Compound; System; Method; Remark; Minimum Ga-H distance between adsorbate Ga and surface H [Å]; Largest Ga-C bond length change upon adsorption [Å]
GaEt3 adsorbed on Si0.5Ge0.5(100)-(2×1), with one H on each dimer atom; molecular adsorption, coverage 0.82 nm⁻²; r²SCAN+rVV10; one random arrangement of the alloy; 2.04; 0.016